Computed values

We ran PBE0-D3(BJ) on r²SCAN+rVV10 geometries on the reaction Si-H + H2 → Si-H + H2 of one molecule with one Si-H bond in hydrogenated amorphous silicon nitride (SiN:H) with 20% H (modelled as Si44N62H26) (at one 1.48 Å bond picked for a low transition state, with the attacked Si bonded to 1 H and 3 N, and the leaving H to 1 Si) (remark: not checked against measurements; the glass is a bond-switching model) and found that its ΔE(free molecule + empty glass → pre-reaction complex) is -0.19 eV.
We ran ωB97M-V//r²SCAN+rVV10 on the reaction O-H* + Ge2H6 → O-GeH2(GeH3)* + H2 on dried amorphous SiO2, with strained, exposed Si and 1.4 free OH per nm² (1.45 nm² cell) (remark: not checked against measurements; one patch of a glass that a learned potential made; the slab has a lower form) and found that its reaction energy from the separated reactants to the adsorbed products is -0.58 eV, its reaction energy from the separated reactants to the separated products is -0.51 eV and its reaction energy for desorption of the gaseous product is 0.07 eV.
When an ordered alloy with Ge substituting for 1 of 2 Si atoms in Si (#227) (SiGe (F-43m), uncharged cell, pure shear stress on (111) along [11-2], other stresses zero) is calculated with DFT-r2SCAN, the bond distance r_Si–Ge (bond with the largest elongation, shear strain 0%) is 2.402 angstrom, the bond distance r_Si–Ge (bond with the largest elongation, shear strain 1.4%) is 2.405 angstrom, the bond distance r_Si–Ge (bond with the largest elongation, shear strain 3.5%) is 2.411 angstrom, the bond distance r_Si–Ge (bond with the largest elongation, shear strain 7%) is 2.420 angstrom, the bond distance r_Si–Ge (bond with the largest elongation, shear strain 10.5%) is 2.428 angstrom and the bond distance r_Si–Ge (bond with the largest elongation, shear strain 14%) is 2.435 angstrom.
We ran PBEsol ΔSCF on r²SCAN+rVV10 geometries on a Ge atom (in GeH; bonded to H, and to 4 Mo of the surface) of reacted GeH4 (split into GeH (on Mo) and 3 × H (on Mo)) on uncovered (110) face of molybdenum (θ = 0.89 nm⁻²) (remark: not checked against measurements; a 3p hole stands in for the 3d one; other products may be lower) and found that its Ge 3d5/2 binding energy shift relative to Ge bonded to 4 H in gas-phase GeH4, with the work function of the adsorbate-free surface added is -3.53 eV.
When PF2* dissociation to PF* + F* at the (0001) surface of cobalt is calculated with r²SCAN+rVV10//rev-vdW-DF2 (remark: not checked against measurements), the reaction energy with each species adsorbed separately is -0.16 eV.
We ran PBEsol ΔSCF on r²SCAN+rVV10 geometries on a surface Ru atom (bonded to 9 Ru, and to Cl of the adsorbate; level with the adsorbate-free surface's top heavy atom; one of 6 alike) beside reacted GaCl3 (split into ClGa (on Ru) and 2 × Cl (on Ru)) on uncovered (0001) face of ruthenium (θ = 0.99 nm⁻²) (remark: its lab check passed, but had no case like this; other products may be lower) and found that its Ru 3d5/2 BE (vs. E_F, one-point calibration to experiment) is 279.78 eV and its binding energy offset of the ruthenium 3d5/2 photoemission peak from the substrate's own peak is -0.22 eV.
We ran ωB97M-V/SMD//B3LYP-D4 with 12 explicit outer waters on the aqueous [Zn(HO2)3(H2O)2]⁻ ion (trigonal bipyramidal, singlet, ligand bound by 3 O, protonated at O ×3; ligand, in any protonation state: peroxide) and found that its total outer-water charge (IAO) is -0.27 e.
We ran r²SCAN with semicore states on a Zn atom (bonded to 4 O at 1.93 to 2.03 Å) in amorphous In-Ga-Zn-O (In:Ga:Zn = 1:1:2) (quenched, defect-free, sample ID 3) (remark: such values missed their lab check; a learned potential made the glass; the sign means little, as η is near 1) and found that its ⁶⁷Zn quadrupolar coupling constant C_Q is -16.3 MHz.
When *Ta(NH)F5 → *Ta(HF)NF4 on ε-TaN(10-11) (N-terminated) is calculated with rev-vdW-DF2 (remark: this method missed its lab check; a lower path, on which other bonds change too, may exist; the barrier may be far too high, as the path may not begin at the reactant's lowest pose; only an estimate, as no saddle converged), the transition-state energy relative to the adsorbed reactant is 2.10 eV.
When In–As bond cleavage in InCl2(H2O)-AsH2 (a cluster model of InAs) by HF in aqueous solution (plus 3 explicit H2O, etchant conc. 1 M, route beginning with attachment of the incoming group to the metal) is calculated with ωB97M-V/SMD//B3LYP-D4 (remark: this method missed its lab check; the metal has fewer neighbors than in many solids, so may react far more easily than its film; the metal may hold too few waters; ωB97M-V's barriers on metals are below measured ones), the gas-phase ΔE_el part of the activation Gibbs energy at 25 °C is 15.1 kJ mol⁻¹, the ΔΔG‡_solv (continuum model, 25 °C) is 4.5 kJ mol⁻¹, the zero-point energy contribution to the Gibbs free energy of activation at 25 °C is -3.1 kJ mol⁻¹, the finite-temperature enthalpy correction to the Gibbs free energy barrier (without ZPVE) at 25 °C is 0.4 kJ mol⁻¹ and the contribution of the entropy of activation to ΔG‡ at 25 °C (−TΔS‡) is 52.2 kJ mol⁻¹.
When hydrogen interstitial (H_i) in a-In-Ga-Zn-O with In:Ga:Zn = 2:1:1 (independent structural model 7 with 171 atoms) is calculated with DD-PBE0 (remark: a learned potential made the glass; the activation energy is too high, to judge by measurements), the activation energy for long-range migration out of the deepest trap site, charge +1 is 1.26 eV.
We ran DD-PBE0 on HSE06 geometries on the B_Si-C_Si complex in β-Si3N4 (#176) (charge +1, spin 1, about Cs symmetry, nucleus: Si with 4 N at 1.73 to 1.75 Å, 3.15 Å from the atom with the most spin, mean of 2 alike) (remark: the isotropic part lacks core polarization) and found that its ²⁹Si Fermi contact term is 3.14 MHz and its anisotropic part b of the silicon-29 hyperfine interaction (where A∥ = a + 2b) is -0.50 MHz.